{"formula": "adsorbate-free In2O3(111) in the bixbyite structure", "case": "surface In atom (bonded to 5 O, and to Cl of the adsorbate; 0.8 Å below the adsorbate-free surface's top heavy atom; one of 2 alike) beside reacted SiCl4 (split into Cl3Si (on O) and Cl (on In)), adsorbed at a surface density of 0.56 × 10¹⁴ per cm²", "xc": "r²SCAN on r²SCAN+rVV10 geometries", "remark": "other products may be lower", "ground-state Bader charge of In [e]": 1.90, "QTAIM charge of In in the presence of the core hole, including the hole's charge [e]": 2.31, "spread of the In 3d5/2 initial-state shifts across like atoms (highest minus lowest) [eV]": 0.24}
{"formula": "HfN", "sg": "No. 225", "case": "one excess In atom, in a N site, the original N pushed off it", "xc": "r2SCAN", "In Bader charge [e]": -0.82, "local magnetic moment on In [Bohr magnetons]": 0, "relaxation volume ΔV_rel [Å³]": 31.5, "d_min(In-N) [Å]": 2.02, "d_min(In-Hf) [Å]": 2.48}
{"formula": "Ti2CN", "sg": "I41/amd", "case": "added In atom, an ordered alloy, having taken the site of one N, which it pushed off", "xc": "r2SCAN", "In Bader charge [e]": 0.00, "local magnetic moment on In [Bohr magnetons]": 0, "relaxation volume ΔV_rel [Å³]": 28.8, "d_min(In-N) [Å]": 2.06, "d_min(In-Ti) [Å]": 2.42}
{"formula": "Mo3Si", "sg": "No. 223", "case": "one excess In atom, in a Si site, the original Si pushed off it", "xc": "r2SCAN", "In Bader charge [e]": -0.10, "local magnetic moment on In [Bohr magnetons]": 0, "relaxation volume ΔV_rel [Å³]": 28.3, "d_min(In-Mo) [Å]": 2.67, "d_min(In-Si) [Å]": 3.24}
{"formula": "Ta2C", "sg": "P-3m1", "case": "In migration by the interstitial mechanism", "xc": "r2SCAN", "Bader charge on In in the most stable configuration [e]": -0.44, "magnetic moment of In in the lowest-energy state [Bohr magnetons]": 0, "relaxation volume Ω_rel of the lowest-energy state [Å³]": 21.8, "shortest In-Ta distance in the lowest-energy state [Å]": 2.47, "shortest In-C distance in the lowest-energy state [Å]": 2.65}
{"formula": "In atom inserted into amorphous HfO2", "case": "q = +3, mean over supercells", "xc": "r2SCAN", "remark": "a learned potential made the glass", "In Bader charge, initial configuration of migration [e]": 1.96, "total magnetization at the starting point of the migration path [Bohr magnetons]": 0.0, "minimum In–neighbour separation at the beginning of the migration path [Å]": 2.04, "elastic strain energy of the glass network at the start of migration [eV]": 4.03}
{"formula": "Ta4N3", "sg": "No. 139", "case": "interstitial In atom (In(i)), vacancy-ordered rock-salt structure", "xc": "r2SCAN", "In Bader charge [e]": -0.69, "local magnetic moment on In [Bohr magnetons]": 0, "relaxation volume ΔV_rel [Å³]": 21.1, "d_min(In-Ta) [Å]": 2.48, "d_min(In-N) [Å]": 3.00}
{"formula": "TiB2", "sg": "No. 191", "case": "one excess In atom, in a B site, the original B pushed off it", "xc": "r2SCAN", "In Bader charge [e]": -0.39, "local magnetic moment on In [Bohr magnetons]": 0, "relaxation volume ΔV_rel [Å³]": 28.1, "d_min(In-B) [Å]": 2.05, "d_min(In-Ti) [Å]": 2.52}
{"formula": "amorphous InGaZnO4 with 6.9 OH per nm²", "case": "In atom (bonded to 3 N, and to O of the surface) of intact adsorbed In(NMe2)3, coverage 0.86 per nm²", "xc": "r²SCAN on r²SCAN+rVV10 geometries", "remark": "one small patch, and a learned potential made the glass; the surface is metastable, as it has a lower form", "ground-state Bader charge of In [e]": 1.64, "QTAIM charge of In in the presence of the core hole, including the hole's charge [e]": 2.00, "Bader electrons gained by the adsorbate upon core-hole creation (overestimates the charge transfer)": 0.23}